Computed values

Task: estimate the PET-OMat-S+D3(BJ) (machine-learned potential) result for HfZr<sub>3</sub>Se<sub>8</sub> (#164) ((0001) in-plane biaxial strain of +1.6%, no out-of-plane cell relaxation).
Answer: energy relative to the unstrained cell 5.352 meV/atom and mean in-plane stress, positive in tension 2.107 GPa

Task: estimate the MACE-MPA-0 (machine-learned potential) result for MnFe<sub>2</sub> (#12) (uniaxial strain ε = +1.2% along [001]).
Answer: energy relative to the unstrained cell 1.192 meV/atom and uniaxial stress, positive in tension 2.858 GPa

Task: estimate the PET-OMat-S (machine-learned potential) result for TeO<sub>2</sub> (#96) (+0.8% isotropic strain within the (001) plane).
Answer: energy relative to the unstrained cell 0.431 meV/atom and mean in-plane stress, positive in tension 0.527 GPa

Task: estimate the LDA result for InI3 (P21/c) (-3% biaxial strain in the (001) plane).
Answer: energy relative to the unstrained cell 4.861 meV/atom and mean in-plane stress, positive in tension -0.708 GPa